Simulation summary

With PBEsol on r²SCAN geometries, we obtain for Cu diffusing interstitially in TaN (tantalum nitride) (P-62m) (remark: not checked against measurements; may not be converged with the cell's size) a transition-state solution energy of Cu, highest saddle, vs. elemental bulk Cu of 9.00 eV.